DFT results

| compound | system | theory | remark | result |
|---|---|---|---|---|
| amorphous carbon-doped silicon oxide (SiCOH) with a methyl/Si molar ratio of unity (represented by Si₂₂C₂₂O₃₃H₆₆) | reaction Si-O + H2 → Si-H + H-O of one molecule with one Si-O bond, representative scissile bond of 1.63 Å, attacked Si center bearing 3 O and 1 C, departing O 2-fold coordinated by Si with a bond angle of 148° | r2SCAN+rVV10 | this method missed its lab check on reaction energies; the glass is a bond-switching model | E(product) − E(empty glass) − E(free molecule) 1.27 eV |
| Al(CH₂CHCH₂)(CH₃)₂* fragmentation step giving Al(CH₂CHCH₂)(CH₃)* + CH₃* on a NiAl(110) slab with an Al/Ni mixed termination | - | RPBE//rev-vdW-DF2 | this method puts whole depositions too far uphill | reaction energy relative to isolated adsorbed species, without coadsorbate interactions 0.00 eV |
| amorphous Al2O3 with 7.2 OH per nm² | reaction O-H* + Ru(C6H6)(chd) → O-Ru(C6H6)(chd·H)* (Ru(C6H6)(chd) = (benzene)(1,3-cyclohexadiene)ruthenium), 1.11 nm² cell | r2SCAN+rVV10 | not checked against measurements; one patch of a glass that a learned potential made; other bonds change too; the slab has a lower form | reaction energy before product desorption, relative to the separated reactants -0.91 eV |
| dissociation of adsorbed SiHCl₂ into adsorbed SiHCl and adsorbed Cl on the Ru/Si-terminated (110) surface of CsCl-type RuSi | - | rev-vdW-DF2 | not checked against measurements | reaction energy relative to isolated adsorbed species, without coadsorbate interactions 0.56 eV |
| the reaction Ta(NH3)Br3* → Ta(NH2)Br3* + H* on N-terminated ε-TaN(10-11) | - | r2SCAN+rVV10//rev-vdW-DF2 | this method puts whole depositions too far uphill | reaction energy relative to isolated adsorbed species, without coadsorbate interactions -1.21 eV |
| a-SiO₂ slab with 4.1 surface OH per nm² | reaction O-H* + Ti(NMe2)4 → O-Ti(NMe2)3* + HNMe2 (Ti(NMe2)4 = tetrakis(dimethylamido)titanium) at a full inhibitor layer of acetic acid (bound by AcOH + OH* → C2H3O2* + H2O; 3.4 per nm²), less one molecule per cell,, surface cell area 1.45 nm² | r2SCAN+rVV10 | not checked against measurements; one patch of a glass that a learned potential made; the slab has a lower form | reaction energy before product desorption, relative to the separated reactants -1.71 eV |
| reaction cyclo[CH(SiCl3)CHCHCHCH]* → cyclo[CH(SiCl2)CHCHCHCH]* + Cl* on Si-terminated hexagonal MoSi2(10-11) | - | optB88-vdW//rev-vdW-DF2 | not checked against measurements | reaction energy relative to isolated adsorbed species, without coadsorbate interactions -0.91 eV |
| the reaction SiF3N(CH3)2* → N(CH3)2* + SiF3* on Ni/Si-terminated NiSi(111) | - | rev-vdW-DF2 | not checked against measurements | reaction energy relative to isolated adsorbed species, without coadsorbate interactions -0.78 eV |
| H-elimination step cyclo[CCH₂CH₂CHCHCH₂CH₂CH]* → cyclo[CCH₂CH₂CCHCH₂CH₂CH]* + H* on an Ir(211) slab | - | optB88-vdW//rev-vdW-DF2 | not checked against measurements | reaction energy relative to isolated adsorbed species, without coadsorbate interactions -0.34 eV |
| (0001) face of beta-Si₃N₄ bearing 6.0 fluorine atoms and 6.0 NH per square nanometer | etch step (*N)SiF3 + *Si-F → *N-*Si + SiF4(g), where the two that stay were already bonded before the step (SiF4 leaving, with a neighbour's F; once the site has reacted with 2 HF), 1.50 nm² supercell | HSE06-D3(BJ)//r2SCAN+rVV10 | r2SCAN+rVV10 missed its lab check on desorption | ΔE_rxn (to separated products) 3.13 eV |
| N-transfer step from adsorbed CH₃C(N)(O)N to the Cu(111) surface, CH₃C(N)(O)N* → CH₃C(O)N* + N* | - | r2SCAN+rVV10//rev-vdW-DF2 | not checked against measurements | reaction energy relative to isolated adsorbed species, without coadsorbate interactions -1.26 eV |
| SiH₂_ad → SiH_ad + H_ad on PtSi (011) (Si-terminated, axes b < a < c) | - | RPBE//rev-vdW-DF2 | not checked against measurements | reaction energy relative to isolated adsorbed species, without coadsorbate interactions -0.40 eV |
| CHNH₂* dissociation to CNH₂* + H* on Si-terminated RhSi(011), a MnP-type structure indexed with b < a < c | - | r2SCAN+rVV10//rev-vdW-DF2 | not checked against measurements | reaction energy relative to isolated adsorbed species, without coadsorbate interactions 0.53 eV |
| amorphous phosphosilicate with a 1:8 phosphorus-to-silicon atom ratio (represented by Si₃₂P₄O₇₄) | reaction P-O + HF → P-F + H-O of one molecule with one P-O bond, local environment of one typical 1.55 Å bond: 4 O around the attacked P, 1 P and 1 Si around the departing O, with a 147° bond angle at the latter | r2SCAN on r2SCAN+rVV10 geometries | the same calculation in r2SCAN+rVV10 missed its lab check on reaction energies; the glass is a bond-switching model | E(product) − E(empty glass) − E(free molecule) 0.01 eV |
| COOH* dissociation to CO₂* + H* on the TiN(100) surface exposing both N and Ti | - | r2SCAN+rVV10//rev-vdW-DF2 | not checked against measurements | reaction energy relative to isolated adsorbed species, without coadsorbate interactions -0.16 eV |
| Cu₂O(100) with bridging OH at an areal density of 5.6/nm², standing in for copper's native oxide | reaction O-H* + Si(nPr)(OMe)3 → O-Si(nPr)(OMe)2* + MeOH (Si(nPr)(OMe)3 = trimethoxy(propyl)silane), surface cell area 1.43 nm² | optB88-vdW//r2SCAN+rVV10 | not checked against measurements | reaction energy before product desorption, relative to the separated reactants -1.40 eV; net reaction energy with reactants and products at infinite separation -0.78 eV; desorption energy of the gaseous by-product 0.62 eV |
| reaction Ru(EtCp)2* + O* → Ru(EtCp)* + cyclo[C(CH2CH3)(O)CHCHCHCH]* on Ru(10-15) | - | rev-vdW-DF2 | this method puts whole depositions too far uphill | reaction energy relative to isolated adsorbed species, without coadsorbate interactions -0.99 eV |
| surface reaction CCCCC_ads → CCCC_ads + C_ads over Mo(321) | - | rev-vdW-DF2 | not checked against measurements | reaction energy relative to isolated adsorbed species, without coadsorbate interactions 0.04 eV |
| N(CH₃)₂(ads) → CH₃NCH₂(ads) + H(ads) on Ni-terminated δ-Ni₂Si(100) (axes b < a < c) | - | RPBE//rev-vdW-DF2 | not checked against measurements | reaction energy relative to isolated adsorbed species, without coadsorbate interactions 0.11 eV |
| Cl-Si(100) surface (2×1, 1 Cl on each dimer atom) | etch step (*Si)2(*SiCl)Si• + CF3I(g) → (*Si)2(*SiCl)SiI + CF3(g) (the dangling bond taking I from CF3I), cell area 1.18 nm² | r2SCAN+rVV10 | not checked against measurements | reaction energy ΔEr (free reactants → free products) -0.59 eV; reaction energy from separated reactants to adsorbed products -0.75 eV; desorption energy of the gas-phase product 0.16 eV |
| hydroxylated m-ZrO₂(1̄11) with 4.5 bridging OH/nm² | reaction C6H11* + H2O → C6H12O + H* at a full inhibitor layer of 3-hexyne (bound by hexyne + H* → C6H11*; 3.0 per nm²), surface cell area 1.33 nm² | ωB97M-V//r2SCAN+rVV10 | r2SCAN+rVV10 missed its lab check on layers' densities and losses | reaction energy before product desorption, relative to the separated reactants -0.24 eV; net reaction energy with reactants and products at infinite separation 0.68 eV; desorption energy of the gaseous by-product 0.92 eV |
| the reaction AlCpI* → AlI* + (Cp)* on Al-terminated Al3Ti(110) | - | RPBE//rev-vdW-DF2 | this method puts whole depositions too far uphill | reaction energy relative to isolated adsorbed species, without coadsorbate interactions 0.23 eV |
| formation of MoOCl₃* and NH* from MoO(NH)Cl₃* on the Mo/N-terminated (001) facet of β-phase Mo₂N | - | rev-vdW-DF2 | this method puts whole depositions too far uphill | reaction energy relative to isolated adsorbed species, without coadsorbate interactions -0.74 eV |
| AlFI₂* dissociation to AlI₂* + F* on the RhAl(110) surface exposing both Al and Rh | - | rev-vdW-DF2 | this method puts whole depositions too far uphill; a bond is so stretched that an adsorbate may be little more than its pieces; a pose with a barely broken bond is lower | reaction energy relative to isolated adsorbed species, without coadsorbate interactions 1.29 eV |